First-principles data

bare Cu(111), ordered monolayer of the alkyne C12H5F17 (R-C≡CH → RCC* + ½ H2, R = 1H,1H,2H,2H-perfluorodecyl)
functional: r2SCAN+rVV10 on rev-vdW-DF2 geometries
remark: not checked against measurements; a small difference, which magnifies errors
incremental reaction energy per added molecule (2.60 → 3.04 nm⁻², negative if exothermic): -2.9 eV
incremental reaction energy per added molecule (3.04 → 3.64 nm⁻², negative if exothermic): -1.8 eV